First-principles data

Hf3Zr3As3PN2 (Cm, No. 8) by r2SCAN -> formation energy -1.42 eV per atom
TiPtNi2 (P4/mmm, No. 123) by LAK -> density of electronic states g(E) within roughly 0.2 eV on either side of the Fermi level 0.278 states/eV per atom, average electron speed at the Fermi level 2.642 10⁵ m/s
KRbNaBiF6 (F-43m), on the lattice of KRbNaInF6 by HSE06 (remark: without LO-TO splitting) -> highest-frequency Γ mode without LO–TO splitting 544 1/cm
Ba3Sc4O9 (R-3) by rVV10 -> calculated direct gap E_g,dir 3.635 eV
TaNb3Pd8 (C2/m, No. 12) by PBEsol -> K_0 225 GPa
Ag2SiS3 (Cmc21) by PBEsol -> effective mass of electrons 0.20 m0
MgTiF6 (R-3, No. 148) by r2SCAN -> calculated density 2.924 g/cc, nearest-neighbor distance averaged over all atoms 1.883 Å, mean distance d_avg of the 6 nearest atoms from the Mg site 1.979 Å
Cu2CdSnS2Se2 (Fmm2, No. 42) by LDA (remark: doubtful: the gap is so narrow that the bands may be crossed or inverted) -> calculated direct gap E_g,dir 0.018 eV